DFT results

transition-state theory on rev-vdW-DF2//r2SCAN+rVV10 gives the etch step (*N)2(*NH)HfF + HF(g) → (*N)2HfF2···*NH2 (HF adding across the Hf-N back bond (to *NH); Hf in place of the reacting Si atom; the site also has a dative bond to *NH) on β-Si3N4(0001) with 6.0 × 10¹⁴ NH2/cm² and 6.0 × 10¹⁴ NH/cm² (simulation box with 1.50 nm² in-plane area) (remark: r2SCAN+rVV10 missed its lab check on barriers) a log₁₀[r(1 Torr, 250 °C)/s⁻¹] for reaction from the gas phase (r per free site) of 2.7, a log₁₀[r(1 Torr, 600 °C)/s⁻¹] for reaction from the gas phase (r per free site) of 2.9, a base-10 logarithm of the first-order rate constant in s⁻¹ for reaction of the adsorbed reactant at 25 °C of 0.2, a base-10 logarithm of the first-order rate constant in s⁻¹ for reaction of the adsorbed reactant at 250 °C of 5.9 and a base-10 logarithm of the first-order rate constant in s⁻¹ for reaction of the adsorbed reactant at 600 °C of 8.9.

r2SCAN ΔSCF on r2SCAN+rVV10 geometries gives a surface Hf atom (bonded to 6 O, and to 2 F of the adsorbate; 1.6 Å below the adsorbate-free surface's top heavy atom) beside reacted F2 (split into 2 × F (on Hf)) on hydroxylated m-HfO2(-111) surface with terminal OH, bridging OH and H2O coverages of 2.3, 2.3 and 2.3 nm⁻² (surface concentration Γ = 0.76 nm⁻²) (remark: its lab check passed, but had no case like this; other products may be lower; less sure for a transition metal in a compound) a Hf 4f7/2 CLS relative to the substrate component of 0.28 eV, a ΔBE_initial(Hf 4f7/2) vs. substrate peak of -0.03 eV and a Hf 4f7/2 final-state shift vs. the substrate line of 0.31 eV.

HSE06-D3(BJ)//r2SCAN+rVV10 predicts that the reaction O-H* + AlMe2(OiPr) → O-AlMe(OiPr)* + CH4 (first ligand exchange) on Si(100)-(2×1) with one Si–OH and one Si–H on every dimer (same-side OH ordering along the row) (simulation box cross-sectional area: 1.18 nm2) (remark: its k-points omit Γ, so the gap may be too wide) has a calculated E_gap (thin slab, incl. surface states, before reaction) of 1.99 eV, a position of the slab's highest filled level on the vacuum scale prior to the reaction step of -5.25 eV, a vacuum-aligned lowest empty level of the slab before the surface reaction of -3.26 eV, a calculated thin-slab band gap including surface states at the transition state of 1.99 eV, a calculated thin-slab Eg including surface states after reaction and desorption of any gaseous byproduct of 1.97 eV and an E_HOMO (slab, vs. vacuum, after reaction, any gas product removed) of -4.91 eV.

rev-vdW-DF2 gives SiCl4* on Si-terminated C54-TiSi2(111) precovered by F* at 13.2 nm⁻² (slab area 1.36 × 10⁻¹⁴ cm² per cell) (remark: the surface itself rearranges; the layer rearranges into a lower form than its reference; the layer has a lower arrangement that the search missed; the search may have missed a lower arrangement of the layer; may include a further rebuilding of the surface; the layer is metastable) a q_ads (Bader) of 0.03 e, a work function change upon adsorption, ΔΦ of -0.04 eV and a top harmonic vibrational frequency of the adsorbed species of 595 cm^-1.

LDA predicts that polar orthorhombic (Pca21) HfO2 with Gd on 12.5% of the cation sites and compensating vacancies on 3.12% of the O sites ((001) film at 0% biaxial strain, one quasi-random Hf28Gd4O62 cell, uniform polarization reversal with oxygen crossing the cation planes, through Pbcm) (remark: the same calculation in r2SCAN+rVV10 missed its lab check; real films switch at far lower fields) has an intrinsic switching field from the maximum slope of the energy path, forward of 21.8 MV/cm and an intrinsic coercive field from max. dE/dP along the path, backward switching of 31.0 MV/cm.

r2SCAN+rVV10 gives a regular near-interface Si-N bond for nitrided SiO2 on polar-face 4H-SiC (1.2 Å into the 4H-SiC from interface 2, the C face, (000-1), of 4H-SiC against nitrided SiO2, total charge 0, reaction: among the atoms of Si-N + H2O, a step that breaks O-H and forms N-H and Si-O) (remark: one path at one site in one model; not checked against measurements) an EIS relative to neutral site + H2O(g) of 0.67 eV and a ΔEFS vs. neutral site + H2O(g) of 0.83 eV.

PBEsol with a finer k-mesh on r2SCAN+rVV10 geometries predicts that a shorted capacitor of wurtzite Al0.75Y0.25N (0001) between Ni(111) electrodes (8 cation planes thick, ordered alloy with zigzag chains of the rarer cation, fcc Ni strained to fit the film, abrupt single-domain model) (remark: the same calculation in r2SCAN+rVV10 missed its lab check; includes any change in the interface's bonding) has an n-type SBH difference between polarization states (away from minus toward the electrode) of -0.38 eV.

RPBE ΔSCF on r2SCAN+rVV10 geometries predicts that a Cl atom (bonded to Zr, and to Cu of the surface; one of 4 alike) of intact adsorbed ZrCl4 on clean Cu(100) (surface concentration Γ = 0.99 nm⁻²) (remark: not checked against measurements) has a Cl 2p3/2 BE shift (after adding the work function of the surface without adsorbates, reference: Cl attached to Zr in ZrCl4 vapor) of -2.88 eV.

PBEsol ΔSCF on r2SCAN+rVV10 geometries predicts that a Si atom (bonded to 2 H, and to 4 Mo of the surface) of intact adsorbed SiH2 on clean Mo(110) (surface concentration Γ = 0.89 nm⁻²) (remark: not checked against measurements; at best metastable, as a reacted form is lower) has a work-function-corrected Si 2p3/2 binding energy shift vs. Si with 2 bonded H neighbours in SiH2 vapour (Φ of the adsorbate-free surface added) of -4.40 eV.

HSE06 on r2SCAN geometries predicts that H interstitial at the As-core Lomer dislocation in GaAs (space group F-43m) (Burgers vector 1/2⟨110⟩, line along ⟨110⟩, glide plane (001), core structure: 5/7 ring, one defect per 16.0 Å of line) (remark: the same calculation in r2SCAN missed its lab check in Si; may be much too strong, as the cell's other dislocations add to the shear; includes the potential of a charged line, which depends on the cell; the crystal between the cell's cores is strongly sheared) has a dislocation binding energy (positive = attractive), EF at 47% of the gap above the VBM, charge -1 at the core and +1 in the bulk of 0.86 eV, a dislocation binding energy of the defect with charge +1, positive if attractive of 0.39 eV and a dislocation binding energy of the defect with charge -1, positive if attractive of 1.41 eV.

PBEsol ΔSCF on r2SCAN+rVV10 geometries predicts that a surface Zn atom (bonded to 3 O, and to 2 O of the adsorbate; level with the adsorbate-free surface's top heavy atom) beside reacted acetylacetone (enol) (split into C5H7O2 (on Zn) and H (on O)) on bare wurtzite ZnO(10-10) surface (surface concentration Γ = 0.75 nm⁻²) (remark: other products may be lower) has a Zn 2p3/2 CLS relative to the substrate component of 0.33 eV.

HISS gives V_O in a-In-Al-Zn-O (In:Al:Zn = 3:1:2) (mean across sites) (remark: a learned potential made the glass; not checked against measurements) a lowest single-step vacancy migration energy, charge state +2 of 0.67 eV.

rev-vdW-DF2//r2SCAN+rVV10 gives the removal of one surface atom as Nb(g) on niobium (110) surface, bare before adsorption, with 4.3 × 10¹⁴ S atoms/cm² adsorbed (periodic surface cell, 0.92 nm² in area) (remark: not checked against measurements; an upper bound) a removal energy at the easiest site found, with any ligands taken from the surface of 8.53 eV.

PBEsol ΔSCF on r2SCAN+rVV10 geometries gives an O atom (in C2H6AlO; bonded to H and Al, and to La of the surface; accepting 2 H bonds from O) of the adsorbed product of the step O-AlEt2* + H2O → O-AlEt(OH)* + C2H6 (earlier: AlEt3 monomer binds at O-H and loses Et as C2H6) on (0001) face of hexagonal-phase La2O3 after hydroxylation, with OH at an areal density of 10.0 nm⁻² (surface concentration Γ = 0.83 nm⁻²) (remark: its lab check passed, but had no case like this; one of several forms of this termination; the surface is metastable, as it has a lower form; the product may have lower forms; a little less sure, as it converged slowly) an O 1s BE (vs. E_vac of the adsorbate-free surface, one-point calibration to experiment) of 535.92 eV.

r2SCAN on r2SCAN+rVV10 geometries gives a Ru atom (in O4Ru; bonded to 4 O) of reacted RuO4 (inserted into a surface bond) on 2×1-reconstructed Ge(100) slab with both atoms of every dimer singly Cl-terminated (surface concentration Γ = 0.78 nm⁻²) (remark: other products may be lower; less sure, as electrons probably drifted into a level that the hole pulls down) a Bader charge on core-ionised Ru, counting the hole's positive charge of 1.19 e and an extra electrons in the adsorbate's Bader volumes with the core hole relative to the ground state (overestimate of charge transfer) of 0.78.

r2SCAN+rVV10 gives a stack of 6 WSe2 monolayers in AbA BcB AbA CaC AbA BcB order (stacking order: bottom → top, anions: uppercase) (remark: not checked against measurements) a per-interface interlayer cohesive energy of 21.92 meV Å⁻².